First-principles data

CoY$_2$SrO$_5$ [Immm] / GGA-PBEsol / polycrystalline transverse sound velocity: 3.260 km s⁻¹ / θ$_D$ from the mean sound velocity: 464.3 K
beta-SbO2 [C2/c] / GGA-PBEsol / θ$_D$ from the mean sound velocity: 434.3 K
Zn$_2$AsI [R3m] / WC / elastic stiffness coefficient c$_{33}$: 47.46 GPa / elastic stiffness coefficient c$_{44}$: 8.28 GPa
H-LaBO3 [P21/m], +2% uniaxial strain along [001] / GGA-PBEsol / m$_e$*: 1.81 m₀
PtCo$_3$Si$_4$ [R3], +2.4% [0001]/[1-100] shear strain / GGA-PBEsol / density of electronic states g(E) within roughly 0.2 eV on either side of the Fermi level: 0.432 states/eV per atom / strain energy per atom: 1.731 meV/atom / shearing stress (τ): 1.984 GPa
LaLi$_2$ [Fd-3m] / WC / theoretical electronic band gap: 0.0 eV
Nb$_7$MoN$_8$ [Pmmm] / GGA-PBE (remark: doubtful: it includes the strain energy of another functional's geometry) / ΔH$_f$: -1.0 eV per atom
AgLiCl$_2$ [P4/mmm] / DFT-LDA (remark: doubtful: it includes the strain energy of another functional's geometry) / ΔH$_f$: -1.2 eV per atom
MoNi [P4/mmm] / PET-OMat-S (machine-learned potential) / ΔH$_f$: 0.0 eV per atom
ScAlO3 [R3c], +1.6% biaxial strain in the (0001) plane / rigid-ion Morse (force field) / strain energy per atom: 7.505 meV/atom / average in-plane stress (σ$_{xx}$ + σ$_{yy}$)/2 (tensile > 0): 7.356 GPa
Ga$_3$N$_2$Sb [P6$_3$mc] / SevenNet-l3i5 (machine-learned potential) / ΔH$_f$: -0.1 eV per atom
Pt$_3$Mg$_2$O$_8$ [P6$_3$mc] / LDA+U / harmonic mean of the directional hole effective masses: 4.059 m₀